Calculations on tetragonal YCo2B2C (I4/mmm) with r2SCAN yield a transport spin polarization (negative if minority spins dominate) of 0.00 %, a min. plasma freq. over all directions of 2.69 eV, an ω_p (maximum over directions) of 3.41 eV, a ρ_0λ of 16.5 10⁻¹⁶ Ω m², a ρλ along the best axis of 14.6 10⁻¹⁶ Ω m² and a product of bulk resistivity and mean free path along the least favourable axis of 22.4 10⁻¹⁶ Ω m². Calculations on tetragonal Li2CoIn8 (P4/mmm) with r2SCAN yield a transport spin polarization (negative if minority spins dominate) of 0.00 %, a min. plasma freq. over all directions of 3.67 eV, an ω_p (maximum over directions) of 5.08 eV, a ρ_0λ of 17.2 10⁻¹⁶ Ω m², a ρλ along the best axis of 14.6 10⁻¹⁶ Ω m² and a product of bulk resistivity and mean free path along the least favourable axis of 26.3 10⁻¹⁶ Ω m². With r2SCAN+rVV10, we obtain for orthorhombic LiTa2Se4 (Pnnm) a transport spin polarization (negative if minority spins dominate) of 0.00 %, a root mean square Fermi velocity of 3.49 10⁵ m/s, a min. plasma freq. over all directions of 1.30 eV, a ρ_0λ of 27.5 10⁻¹⁶ Ω m², a ρλ along the best axis of 19.2 10⁻¹⁶ Ω m² and a product of bulk resistivity and mean free path along the least favourable axis of 89.2 10⁻¹⁶ Ω m². Calculations on Ti2AlGe3 (Amm2) with r2SCAN yield a transport spin polarization (negative if minority spins dominate) of 0.00 %, a min. plasma freq. over all directions of 2.41 eV, an ω_p (maximum over directions) of 4.02 eV, a ρ_0λ of 24.8 10⁻¹⁶ Ω m², a ρλ along the best axis of 16.3 10⁻¹⁶ Ω m² and a product of bulk resistivity and mean free path along the least favourable axis of 35.4 10⁻¹⁶ Ω m². Calculations on Y2Ir2In (Immm) with r2SCAN yield a transport spin polarization (negative if minority spins dominate) of 0.00 %, a min. plasma freq. over all directions of 2.98 eV, an ω_p (maximum over directions) of 4.57 eV, a ρ_0λ of 15.8 10⁻¹⁶ Ω m², a ρλ along the best axis of 11.3 10⁻¹⁶ Ω m² and a product of bulk resistivity and mean free path along the least favourable axis of 25.1 10⁻¹⁶ Ω m². With r2SCAN+rVV10, we obtain for rhombohedral Th2Zn2Te (R-3m) a transport spin polarization (negative if minority spins dominate) of 0.00 %, a root mean square Fermi velocity of 2.65 10⁵ m/s, a min. plasma freq. over all directions of 1.73 eV, a ρ_0λ of 42.7 10⁻¹⁶ Ω m², a ρλ along the best axis of 35.6 10⁻¹⁶ Ω m² and a product of bulk resistivity and mean free path along the least favourable axis of 47.5 10⁻¹⁶ Ω m². With r2SCAN, we obtain for Sc2Mo (Cmcm) a transport spin polarization (negative if minority spins dominate) of 0.00 %, a min. plasma freq. over all directions of 1.72 eV, an ω_p (maximum over directions) of 2.61 eV, a ρ_0λ of 21.1 10⁻¹⁶ Ω m², a ρλ along the best axis of 16.5 10⁻¹⁶ Ω m² and a product of bulk resistivity and mean free path along the least favourable axis of 31.6 10⁻¹⁶ Ω m². Calculations on orthorhombic Bi2In3S7 (Cmc2_1) with r2SCAN+rVV10 yield a transport spin polarization (negative if minority spins dominate) of 0.00 %, a root mean square Fermi velocity of 2.85 10⁵ m/s, a min. plasma freq. over all directions of 1.06 eV, a ρ_0λ of 62.6 10⁻¹⁶ Ω m², a ρλ along the best axis of 36.5 10⁻¹⁶ Ω m² and a product of bulk resistivity and mean free path along the least favourable axis of 121.4 10⁻¹⁶ Ω m². With r2SCAN, we obtain for orthorhombic VWNi6 (Pmm2) a transport spin polarization (negative if minority spins dominate) of 0.00 %, a min. plasma freq. over all directions of 2.39 eV, an ω_p (maximum over directions) of 4.07 eV, a ρ_0λ of 13.6 10⁻¹⁶ Ω m², a ρλ along the best axis of 8.8 10⁻¹⁶ Ω m² and a product of bulk resistivity and mean free path along the least favourable axis of 22.4 10⁻¹⁶ Ω m². With r2SCAN, we obtain for CrSi2-type tantalum digermanide a transport spin polarization (negative if minority spins dominate) of 0.00 %, a min. plasma freq. over all directions of 3.82 eV, an ω_p (maximum over directions) of 3.88 eV, a ρ_0λ of 17.4 10⁻¹⁶ Ω m², a ρλ along the best axis of 16.4 10⁻¹⁶ Ω m² and a product of bulk resistivity and mean free path along the least favourable axis of 19.8 10⁻¹⁶ Ω m². With r2SCAN, we obtain for MgAlSn (I4/mmm) a transport spin polarization (negative if minority spins dominate) of 0.00 %, a min. plasma freq. over all directions of 6.29 eV, an ω_p (maximum over directions) of 7.59 eV, a ρ_0λ of 10.9 10⁻¹⁶ Ω m², a ρλ along the best axis of 10.0 10⁻¹⁶ Ω m² and a product of bulk resistivity and mean free path along the least favourable axis of 13.1 10⁻¹⁶ Ω m². With r2SCAN, we obtain for tetragonal Os2AuBe3 (P4/mmm) a transport spin polarization (negative if minority spins dominate) of 0.00 %, a min. plasma freq. over all directions of 3.51 eV, an ω_p (maximum over directions) of 7.82 eV, a ρ_0λ of 7.8 10⁻¹⁶ Ω m², a ρλ along the best axis of 5.9 10⁻¹⁶ Ω m² and a product of bulk resistivity and mean free path along the least favourable axis of 21.5 10⁻¹⁶ Ω m². Calculations on cubic Zr4Rh2N (Fd-3m) with r2SCAN yield a transport spin polarization (negative if minority spins dominate) of 0.00 %, a min. plasma freq. over all directions of 1.95 eV, an ω_p (maximum over directions) of 1.95 eV, a ρ_0λ of 22.4 10⁻¹⁶ Ω m², a ρλ along the best axis of 22.4 10⁻¹⁶ Ω m² and a product of bulk resistivity and mean free path along the least favourable axis of 22.4 10⁻¹⁶ Ω m². With r2SCAN+rVV10, we obtain for orthorhombic MgPd2Si (Cmcm) a transport spin polarization (negative if minority spins dominate) of 0.00 %, a root mean square Fermi velocity of 6.92 10⁵ m/s, a min. plasma freq. over all directions of 4.22 eV, a ρ_0λ of 15.8 10⁻¹⁶ Ω m², a ρλ along the best axis of 12.6 10⁻¹⁶ Ω m² and a product of bulk resistivity and mean free path along the least favourable axis of 18.4 10⁻¹⁶ Ω m². Calculations on Ti4GaSn (P-6m2) with r2SCAN yield a transport spin polarization (negative if minority spins dominate) of -44 %, a min. plasma freq. over all directions of 1.84 eV, an ω_p (maximum over directions) of 2.80 eV, a ρ_0λ of 24.7 10⁻¹⁶ Ω m², a ρλ along the best axis of 16.0 10⁻¹⁶ Ω m² and a product of bulk resistivity and mean free path along the least favourable axis of 34.0 10⁻¹⁶ Ω m². Calculations on cubic AgTe3 (Im-3m) with r2SCAN yield a transport spin polarization (negative if minority spins dominate) of 0.00 %, a min. plasma freq. over all directions of 6.53 eV, an ω_p (maximum over directions) of 6.53 eV, a ρ_0λ of 12.2 10⁻¹⁶ Ω m², a ρλ along the best axis of 12.2 10⁻¹⁶ Ω m² and a product of bulk resistivity and mean free path along the least favourable axis of 12.2 10⁻¹⁶ Ω m². Calculations on FeB-type titanium monosilicide (Pnma) with r2SCAN yield a transport spin polarization (negative if minority spins dominate) of 0.00 %, a min. plasma freq. over all directions of 2.43 eV, an ω_p (maximum over directions) of 2.51 eV, a ρ_0λ of 31.6 10⁻¹⁶ Ω m², a ρλ along the best axis of 30.0 10⁻¹⁶ Ω m² and a product of bulk resistivity and mean free path along the least favourable axis of 32.4 10⁻¹⁶ Ω m². Calculations on tetragonal Ir2InB2 (I4/mmm) with r2SCAN yield a transport spin polarization (negative if minority spins dominate) of 0.00 %, a min. plasma freq. over all directions of 2.94 eV, an ω_p (maximum over directions) of 3.30 eV, a ρ_0λ of 20.4 10⁻¹⁶ Ω m², a ρλ along the best axis of 18.3 10⁻¹⁶ Ω m² and a product of bulk resistivity and mean free path along the least favourable axis of 26.4 10⁻¹⁶ Ω m². Calculations on cubic BaSrHfNbO6 (F-43m) with r2SCAN yield a transport spin polarization (negative if minority spins dominate) of 0.00 %, a min. plasma freq. over all directions of 2.85 eV, an ω_p (maximum over directions) of 2.85 eV, a ρ_0λ of 26.6 10⁻¹⁶ Ω m², a ρλ along the best axis of 26.6 10⁻¹⁶ Ω m² and a product of bulk resistivity and mean free path along the least favourable axis of 26.6 10⁻¹⁶ Ω m². With r2SCAN, we obtain for Ti4CN (P21/c) a transport spin polarization (negative if minority spins dominate) of 0.00 %, a min. plasma freq. over all directions of 3.26 eV, an ω_p (maximum over directions) of 3.52 eV, a ρ_0λ of 14.4 10⁻¹⁶ Ω m², a ρλ along the best axis of 12.5 10⁻¹⁶ Ω m² and a product of bulk resistivity and mean free path along the least favourable axis of 16.7 10⁻¹⁶ Ω m². With r2SCAN, we obtain for rhombohedral CaHf3N4 (R-3m) a transport spin polarization (negative if minority spins dominate) of 0.00 %, a min. plasma freq. over all directions of 3.95 eV, an ω_p (maximum over directions) of 5.36 eV, a ρ_0λ of 15.7 10⁻¹⁶ Ω m², a ρλ along the best axis of 13.2 10⁻¹⁶ Ω m² and a product of bulk resistivity and mean free path along the least favourable axis of 25.6 10⁻¹⁶ Ω m². With r2SCAN, we obtain for Nb2AlC MAX phase a transport spin polarization (negative if minority spins dominate) of 0.00 %, a min. plasma freq. over all directions of 2.43 eV, an ω_p (maximum over directions) of 5.57 eV, a ρ_0λ of 13.4 10⁻¹⁶ Ω m², a ρλ along the best axis of 10.0 10⁻¹⁶ Ω m² and a product of bulk resistivity and mean free path along the least favourable axis of 42.4 10⁻¹⁶ Ω m². With r2SCAN, we obtain for orthorhombic hafnium pentatelluride (Cmcm) a transport spin polarization (negative if minority spins dominate) of 0.00 %, a min. plasma freq. over all directions of 0.18 eV, an ω_p (maximum over directions) of 1.24 eV, a ρ_0λ of 262.7 10⁻¹⁶ Ω m², a ρλ along the best axis of 151.8 10⁻¹⁶ Ω m² and a root mean square Fermi velocity of 4.40 10⁵ m/s. With r2SCAN, we obtain for hexagonal LuCuGe (P-6m2) a transport spin polarization (negative if minority spins dominate) of 0.00 %, a min. plasma freq. over all directions of 4.04 eV, an ω_p (maximum over directions) of 7.57 eV, a ρ_0λ of 12.1 10⁻¹⁶ Ω m², a ρλ along the best axis of 6.3 10⁻¹⁶ Ω m² and a product of bulk resistivity and mean free path along the least favourable axis of 22.7 10⁻¹⁶ Ω m².